DFT results

We ran r²SCAN on Na$_6$Ag$_7$ in R$\bar{3}$m, no. 166 and found that its bulk modulus is 36 GPa.
We ran r²SCAN on Sc5MgCo4 in P4/mmm and found that its magnetic moment is 0.1 μB per atom.
When the (103) surface of LaCo9Si4 in I4/mcm is calculated with r²SCAN, the surface energy is 2.2 J/m².
We ran derived from AFQMC on cohesion (with the RPA's size correction) on Rb$_2$TeS$_4$ in C2/m, no. 12 and found that its correlation contribution to the cohesive energy is 1.64 eV per atom.
When NaSr$_3$RuO$_6$ in R$\bar{3}$c, no. 167 is calculated with r²SCAN, the formation energy is -2.4 eV per atom.
When Al3O3N in R-3m is calculated with diffusion Monte Carlo on cohesion (with LDA's fixed nodes, against r²SCAN), the correction by diffusion Monte Carlo to the cohesive energy is 0.01 eV per atom.
When Fe$_4$Ni (100) in I4/m, no. 87 is calculated with r²SCAN, the work function is 4.1 eV.
We ran r²SCAN on Ag$_3$F$_8$ (10$\bar{1}$) in P2$_1$/c, no. 14 and found that its surface energy is 0.2 J/m².
We ran r²SCAN on Ba$_2$CaB$_6$O$_{12}$ (10$\bar{1}$1) in R$\bar{3}$, no. 148 and found that its surface energy is 0.5 J/m².
When Fe$_{13}$Ti$_7$O$_{30}$ in P1, no. 1 is calculated with r²SCAN, the bulk modulus is 195 GPa.
We ran PBEsol+DMFT at 600 K with a fixed double counting on Fe$_2$Ni in P$\bar{3}$m1, no. 164 and found that its magnetic ions' share of the states at the poorer edge of the gap by DMFT, taken as 0 if there is no gap or a wide band sets it is 0.00 %.
We ran r²SCAN on Hf3SiO8 in C2 and found that its calculated least direct gap is 5.33 eV.
When Al$_4$SiO$_8$ in C2/m, no. 12 is calculated with r²SCAN, the density is 3.55 g/cm³, the energy above competing phases is 61 meV/atom and the cohesive energy is 6.40 eV/atom. As measured, Al4SiO8 (2:1 mullite, Pbam) has a density of 3.125 g/cm³ (298 K, X-ray diffraction).
When Ca2SnCl6 in P-31m is calculated with AFQMC on cohesion (with the RPA's size correction), the cohesive energy by AFQMC is 3.90 eV per atom and the share of the cohesive energy that comes from correlation is 27.2 %.
We ran r²SCAN on Mg$_{15}$Si (0001) in P$\bar{6}$m2, no. 187 and found that its surface energy is 0.6 J/m².
When Hg$_3$BeSe$_4$ in I$\bar{4}$2m, no. 121 is calculated with r²SCAN+rVV10, the density is 7.59 g/cm³, the energy above competing phases is 38 meV/atom and the cohesive energy is 2.50 eV/atom.